With HSE06, we obtain for substitutional tantalum on the niobium site (site 1 of 3) in Nb3MoAl2C2 (P3m1) (1 of 12 replaced) a substitution energy of 0.01 eV.
Calculations on substitutional gallium on the aluminum site in In2AlN3 (P6_3mc) (1 of 8 replaced) with HSE06 (remark: doubtful: it includes the strain energy of another functional's geometry) yield a substitution energy of 1.64 eV.
With MACE-MPA-0 (machine-learned potential), we obtain for substitutional sulfur on the phosphorus site (9-fold site) in CaRu6P4 (P-6m2) (1 of 12 replaced) a substitution energy of 1.52 eV.
With HSE06, we obtain for aluminum at a substitutional site in rhombohedral Sb (R-3m) (1 of 32 replaced) a substitution energy of 0.23 eV.
With r2SCAN, we obtain for C substituting for S in Sc4NS (C2/m) (1 in 6) a substitution energy of 2.20 eV.
Calculations on substitutional silver on the antimony site in tetradymite-type Sb2SeTe2 (1 of 14 replaced) with rVV10 (remark: doubtful) yield a substitution energy of 0.89 eV.
Calculations on substitutional aluminum on the mercury site (site 2 of 2) in CdHg3Te4 (P-4m2) (1 of 12 replaced) with HSE06 yield a substitution energy of 0.11 eV.
Calculations on substitutional chlorine on the selenium site in AgInSe2 (R-3m) (1 of 26 replaced) with HSE06 (remark: doubtful: it includes the strain energy of another functional's geometry) yield a substitution energy of -1.20 eV.
Calculations on substitutional gallium on the mercury site (next to 2 Se and 2 Te) in MgHg3Se2Te2 (Pmm2) (1 of 12 replaced) with rev-vdW-DF2 (remark: doubtful: it includes the strain energy of another functional's geometry) yield a substitution energy of -0.36 eV.
With r2SCAN, we obtain for Zr substituting for Yb (20-fold site) in YbCuAl2 (C2/m) (1 in 9) a substitution energy of 0.57 eV.
Calculations on substitutional gallium on the zinc site in Cu2ZnSiSe4 (Pmn2_1) (1 of 4 replaced) with PET-OMat-S (machine-learned potential) yield a substitution energy of 0.84 eV.
Calculations on substitutional mercury on the silver site (3-fold site) in Ca2RuAg3O6 (C2/m) (1 of 9 replaced) with r2SCAN+D3(BJ) (remark: not the ground state; doubtful: it includes the strain energy of another functional's geometry) yield a substitution energy of -0.15 eV.
Calculations on substitutional lithium on the gallium site (site 2 of 3) in Ca2Zn3Ga4Si (C222) (1 of 12 replaced) with r2SCAN yield a substitution energy of 0.22 eV.
Calculations on substitutional calcium on the strontium site (18-fold site) in Sr3Ag9In2 (C2/m) (1 of 6 replaced) with r2SCAN yield a substitution energy of 0.32 eV.
With BLYP, we obtain for substitutional potassium on the barium site in Ba2SrMgO (P4/mmm) (1 of 12 replaced) (remark: doubtful: it includes the strain energy of another functional's geometry) a substitution energy of 0.52 eV.
Calculations on substitutional potassium on the zirconium site in cubic Zr3N4 (1 of 12 replaced) with PBEsol yield a substitution energy of 7.10 eV.
Calculations on substitutional phosphorus on the selenium site in RbNa2TaSe4 (I-42m) (1 of 16 replaced) with HSE06 (remark: doubtful: it includes the strain energy of another functional's geometry) yield a substitution energy of 3.11 eV.
Calculations on Sc substituting for Ga in α-AgGaO2 (R-3m) (1 in 7) with rSCAN (remark: doubtful: it includes the strain energy of another functional's geometry) yield a substitution energy of -3.93 eV.
Calculations on substitutional boron on the zinc site in orthorhombic ZnSiN2 (Pna2_1) (1 of 8 replaced) with HSE06 yield a substitution energy of 3.53 eV.
Calculations on substitutional iron on the manganese site in MgMnSn4 (Fmmm) (1 of 4 replaced) with HSE06 (remark: doubtful: it includes the strain energy of another functional's geometry) yield a substitution energy of 0.41 eV.
With SevenNet-l3i5 (machine-learned potential), we obtain for substitutional antimony on the germanium site (site 2 of 3) in Ca2Pt3PdGe4 (C222) (1 of 12 replaced) a substitution energy of 0.32 eV.
Calculations on Pb substituting for In (site 2 of 3) in In5GaSb6 (P1) (1 in 15) with r2SCAN (remark: doubtful: it includes the strain energy of another functional's geometry) yield a substitution energy of 1.02 eV.
With r2SCAN, we obtain for As substituting for In in chalcopyrite CuInS2 (I-42d) (1 in 8) a substitution energy of 2.54 eV.
Calculations on substitutional antimony on the tellurium site (site 1 of 2) in Cu2ZnSiSTe3 (Cm) (1 of 12 replaced) with OFR2 (remark: doubtful: it includes the strain energy of another functional's geometry) yield a substitution energy of 0.85 eV.
Calculations on O substituting for N (4-fold site) in Li4Ca3Si2N6 (C2/m) (1 in 12) with SevenNet-l3i5 (machine-learned potential) yield a substitution energy of -1.99 eV.
With vdW-DF3-opt1, we obtain for substitutional gallium on the aluminum site (10-fold site) in LaAl (Cmcm) (1 of 16 replaced) (remark: doubtful: it includes the strain energy of another functional's geometry) a substitution energy of -0.41 eV.
With SevenNet-l3i5 (machine-learned potential), we obtain for substitutional copper on the iron site (site 2 of 3) in Fe3Co (C2/m) (1 of 24 replaced) (remark: doubtful: it relaxed to a cell whose proportions differ from the given one's by over 8%) a substitution energy of 0.34 eV.
Calculations on substitutional germanium on the silicon site in MgCu2SiTe4 (I-42m) (1 of 4 replaced) with r2SCAN+rVV10+SOC (remark: doubtful: it includes the strain energy of another functional's geometry) yield a substitution energy of 0.05 eV.
With r2SCAN+rVV10, we obtain for substitutional chromium on the copper site in stannite Cu2ZnGeS4 (I-42m) (1 of 10 replaced) a substitution energy of 0.42 eV.
Calculations on substitutional zinc on the aluminum site in Ag2GaAlSe4 (I-4) (1 of 4 replaced) with PET-OMat-S (machine-learned potential) yield a substitution energy of 0.94 eV.
With PBEsol, we obtain for substitutional phosphorus on the carbon site in KCN6O2 (P-1) (1 of 4 replaced) a substitution energy of 1.64 eV.
With optPBE-vdW, we obtain for substitutional indium on the silicon site in β-Sr2SiO4 (P2_1/c) (1 of 4 replaced) (remark: doubtful: it includes the strain energy of another functional's geometry) a substitution energy of 7.71 eV.